Within r²SCAN+D3(BJ), Nb2CSe2 (space group R-3m) is found to have an E_f of -0.93 eV per atom.